Computed values

Cs2AuPI6 (P4/mmm)
functional: DFT (r2SCAN)
mean atomic volume: 39.1 Å3/atom

SbAuS3 (R3c), at 0.5 GPa
functional: DFT-PBEsol
mean atomic volume: 22.3 Å3/atom